When InAl4N5 (R-3m) (+0.8% biaxial strain in the (0001) plane) is calculated with DFT (r2SCAN), the energy relative to the unstrained cell is 2.470 meV/atom and the mean in-plane stress, positive in tension is 5.186 GPa. We ran DFT (r2SCAN) on K<sub>2</sub>BaSrI<sub>6</sub> (#146) ((0001)-plane biaxial strain: -1.5%, cell clamped out of plane) and found that its energy relative to the unstrained cell is 2.294 meV/atom and its mean in-plane stress, positive in tension is -0.499 GPa. We ran PET-OMAD-S (machine-learned potential) on Hf<sub>2</sub>Ti<sub>2</sub>O (#123) (+2% strain along the [110] axis, no transverse cell relaxation) and found that its energy relative to the unstrained cell is 4.355 meV/atom and its uniaxial stress, positive in tension is 4.349 GPa. We ran GFN1-xTB (tight binding) on Ga<sub>5</sub>PAs<sub>4</sub> (#119) (under biaxial strain of -1.6% in the (001) plane) and found that its energy relative to the unstrained cell is 3.571 meV/atom and its mean in-plane stress, positive in tension is -1.525 GPa. When SnSi<sub>7</sub> (#146) (under biaxial strain of +1.5% in the (0001) plane) is calculated with hybrid DFT (HSE06), the energy relative to the unstrained cell is 4.539 meV/atom and the mean in-plane stress, positive in tension is 2.407 GPa. We ran DFT (r2SCAN) on InAl<sub>4</sub>PAs<sub>4</sub> (#160) (uniaxially strained by -1.5% along [0001]) and found that its energy relative to the unstrained cell is 2.226 meV/atom and its uniaxial stress, positive in tension is -2.026 GPa. We ran r2SCAN+D4 on Al<sub>3</sub>BN<sub>4</sub> (#215) (under biaxial strain of -0.5% in the (110) plane) and found that its energy relative to the unstrained cell is 0.779 meV/atom and its mean in-plane stress, positive in tension is -2.735 GPa. When CsRbCaCl<sub>4</sub> (#107) (under biaxial strain of +1.2% in the (001) plane) is calculated with DFT (r2SCAN), the energy relative to the unstrained cell is 1.392 meV/atom and the mean in-plane stress, positive in tension is 0.520 GPa. We ran MS2 on ZnSnP2 (P-4m2) (+1% biaxial strain in the (001) plane) and found that its energy relative to the unstrained cell is 1.356 meV/atom and its mean in-plane stress, positive in tension is 1.098 GPa. We ran DFT (r2SCAN) on GaAl<sub>6</sub>P<sub>4</sub>As<sub>3</sub> (#160) (under biaxial strain of +2% in the (11-20) plane) and found that its energy relative to the unstrained cell is 9.357 meV/atom and its mean in-plane stress, positive in tension is 3.418 GPa. We ran SevenNet-0 (machine-learned potential) on Ti<sub>2</sub>W (#139) (under biaxial strain of -1.5% in the (001) plane) and found that its energy relative to the unstrained cell is 4.117 meV/atom and its mean in-plane stress, positive in tension is -2.734 GPa. We ran DFT (LDA) on Ca<sub>2</sub>SSe (#166) (uniaxially strained by -0.75% along [0001]) and found that its energy relative to the unstrained cell is 0.321 meV/atom and its uniaxial stress, positive in tension is -0.608 GPa.